Calculated properties

We ran PBE+D3(BJ) on a sheet of NbSSe (remark: doubtful) and found that its WF is 5.8 eV.

When a nanosheet of TaS2 (bilayer, parallel stacking, S over Ta) is calculated with rev-vdW-DF2, the WF is 5.3 eV.

When a nanosheet of B2CTe (bilayer, parallel stacking, B over Te) is calculated with DFT (PBEsol) (remark: doubtful), the WF is 2.9 eV.

When a sheet of In2Te3 is calculated with DFT (LDA), the WF is 5.5 eV.